Calculations on the reaction Ru(cymene)(chd)* → Ru(cyclo[C(CH(CH2)(CH3))CHCHC(CH3)CHCH])(chd)* + H* on Ru(10-15) precovered with 11.8 H per nm² (1.69 nm² cell, chd: 1,3-cyclohexadiene, cymene: p-cymene) with harmonic transition-state theory on RPBE//rev-vdW-DF2 (remark: an adsorbate's ring lies on the surface, and has nearly left its metal; an adsorbed state may be short-lived; it may split as it lands; the barrier may be far too high, as the path may not begin at the reactant's lowest pose; may be too fast, as any rise to the separated fragments isn't counted; the reactant is unbound in this method, so this means little) yield a log10 of the forward rate constant in s⁻¹ (200 °C) of -0.9, a log10 of the forward rate constant in s⁻¹ (300 °C) of 1.3 and a log10 of the forward rate constant in s⁻¹ (400 °C) of 2.9.